aluminum oxide hydroxide (Cm) was studied in r²SCAN, where its formation energy per atom equals -2.45 eV/atom. Measurements on AlO(OH) (boehmite, Cmcm) find a formation enthalpy of -236.2 kcal/mol. Within r²SCAN+rVV10, Bi7Se11 (P3m1) is found to have a formation energy per atom of -0.39 eV/atom. Within r²SCAN, Na2O (Pnma) is found to have a formation energy per atom of -1.30 eV/atom. As measured, Na2O (Fm-3m) has a formation enthalpy of -414.22 kJ/mol, or -1.431 eV/atom (298.15 K). CsNa3In4Te8 (Cc) was studied in r²SCAN+rVV10, where its formation energy per atom equals -0.74 eV/atom.